Calculations on a (010)-oriented Si2CGe surface (Cm, monoclinic) (3.5 Å thin film) with DFT (PBEsol) yield a surface energy per unit area of 0.67 J m-2. With DFT (LDA), we obtain for the (100) surface of rutile WO2 (P42/mnm) (7.4 Å film) a surface energy per unit area of 2.20 J m-2. Calculations on a (001)-oriented B1 lutetium monosulfide surface (8.0 Å thin film) with PET-OMAD-S (machine-learned potential) yield a surface energy per unit area of 0.29 J m-2. With PET-OMat-S (machine-learned potential), we obtain for a (11-20)-oriented delta-tungsten mononitride surface (P-6m2, hexagonal) (5.7 Å thin film) a surface energy per unit area of 1.67 J m-2. Calculations on a (101)-oriented LaMn2Ge2 surface (I4/mmm, tetragonal) (11.4 Å thin film) with MACE-MPA-0 (machine-learned potential) yield a surface energy per unit area of 1.22 J m-2. Calculations on the (100) surface of SnO2 (I4/m) (5.4 Å film) with rigid-ion Morse (force field) yield a surface energy per unit area of 1.31 J m-2. Calculations on a (100)-oriented Te2Se surface (C2, monoclinic) (14.4 Å thin film) with LDA+SOC (remark: doubtful: it includes the strain energy of another functional's geometry) yield a surface energy per unit area of 0.31 J m-2. Calculations on a (010)-oriented Ta3Nb surface (Cmmm, orthorhombic) (9.4 Å thin film) with DFT (PBE) yield a surface energy per unit area of 2.28 J m-2. With PET-OMat-S (machine-learned potential), we obtain for a (11-20)-oriented MnCo surface (P-6m2, hexagonal) (6.1 Å thin film) a surface energy per unit area of 2.76 J m-2. Calculations on a (110)-oriented Fe3Co2Pt surface (P4/mmm, tetragonal) (3.9 Å thin film) with SevenNet-0 (machine-learned potential) yield a surface energy per unit area of 1.78 J m-2. With DFT (PBEsol), we obtain for a (11-20)-oriented strontium nitride iodide surface (R-3m, rhombohedral) (5.9 Å thin film) a surface energy per unit area of 0.64 J m-2. With PET-OMat-S (machine-learned potential), we obtain for the (11-20) surface of AgAl (R-3m) (7.3 Å film) a surface energy per unit area of 0.82 J m-2. With DFT (PBE), we obtain for the (100) surface of WGeSi (I4mm) (4.9 Å film) (remark: doubtful: it includes the strain energy of another functional's geometry) a surface energy per unit area of 2.11 J m-2. With DFT (PBEsol), we obtain for a (010)-oriented M'-yttrium tantalate surface (P2/c, monoclinic) (5.4 Å thin film) a surface energy per unit area of 0.69 J m-2. With DFT (PBE), we obtain for a (111)-oriented cuprite dicopper oxide surface (7.5 Å thin film) a surface energy per unit area of 0.76 J m-2. With DFT (PBEsol), we obtain for the (110) surface of Ni2Si (Fm-3m) (5.6 Å film) (remark: doubtful: it includes the strain energy of another functional's geometry) a surface energy per unit area of 1.78 J m-2. With DFT (r2SCAN), we obtain for a (11-20)-oriented Al2PAs surface (R3m, rhombohedral) (15.8 Å thin film) (remark: doubtful: it includes the strain energy of another functional's geometry) a surface energy per unit area of 0.94 J m-2. With PET-OMAD-S (machine-learned potential), we obtain for a (11-20)-oriented Nb4C3 surface (R-3m, rhombohedral) (7.8 Å thin film) a surface energy per unit area of 3.17 J m-2. Calculations on the (11-20) surface of Ti4C3N (R-3m) (6.0 Å film) with DFT (PBE) (remark: doubtful: it includes the strain energy of another functional's geometry) yield a surface energy per unit area of 3.45 J m-2. Calculations on a (11-20)-oriented potassium bismuth sulfide surface (R-3m, rhombohedral) (12.3 Å thin film) with r²SCAN+rVV10 (remark: doubtful: it includes the strain energy of another functional's geometry) yield a surface energy per unit area of 0.50 J m-2. With PET-OMat-S (machine-learned potential), we obtain for a (010)-oriented ScAl3N4 surface (Cm, monoclinic) (8.0 Å thin film) a surface energy per unit area of 1.71 J m-2. Calculations on a (0001)-oriented alpha-quartz silicon dioxide surface (P3_121, trigonal) (7.3 Å thin film) with DFT (PBE) (remark: doubtful: it includes the strain energy of another functional's geometry) yield a surface energy per unit area of 2.22 J m-2. Measurements on SiO2 (quartz, P3121) find a mean surface energy of 0.78 J/m² (powder). With PET-OMat-S (machine-learned potential), we obtain for the (010) surface of β-Ga2Se3 (Cc) (5.8 Å film) a surface energy per unit area of 0.27 J m-2. With DFT (PBEsol), we obtain for a (010)-oriented Ti2IrCo2Al surface (Amm2, orthorhombic) (3.8 Å thin film) a surface energy per unit area of 2.17 J m-2.